DFT results

| formula | case | functional | remark | result |
|---|---|---|---|---|
| amorphous InGaZnO4 cooled from the melt at 270 K/ps | O atom (neighbours Ga at 1.82 Å (which has 3 O), Ga at 1.82 Å (5 O), In at 2.54 Å (6 O); 2.67 Å from the defect) at an O vacancy holding one H (charge -1; as H on metal; the missing O was bonded to 1 In and 2 Ga; nearest metals Ga at 1.7 Å, Ga at 1.8 Å, In at 2.5 Å, Ga at 3.4 Å and Zn at 3.4 Å) | HSE06 on r²SCAN geometries | such values missed their lab check; a learned potential made the glass; metals trap two of the electrons, and in HSE06 such forms are almost never as stable as charge +1; includes a lasting rearrangement of the glass; the sign means little, as η is near 1 | ¹⁷O quadrupolar coupling constant C_Q 4.16 MHz; ηQ 0.97 |
| a-SiO2 with a surface OH coverage of 4.1 per nm² | reaction AlMe2(OiPr) → AlC4H10O* + CH3* (AlMe2(OiPr) = isopropoxodimethylaluminium), 1.45 nm² supercell, gas pressure 10 Pa | transition-state theory on HSE06-D3(BJ)//r²SCAN+rVV10 | r2SCAN+rVV10 missed its lab check on sticking probabilities; one patch of a glass that a learned potential made; the adsorbed and transition states count from slightly different forms of the surface; the slab has a lower form; with estimated vibrations | log10 of the site-normalized net reaction rate in s⁻¹ at 150 °C, with competing channels neglected -31.2; log10 of the site-normalized net reaction rate in s⁻¹ at 250 °C, with competing channels neglected -22.8; log10 of the site-normalized net reaction rate in s⁻¹ at 350 °C, with competing channels neglected -19.0; log10 of the site-normalized net reaction rate in s⁻¹ at 450 °C, with competing channels neglected -16.8 |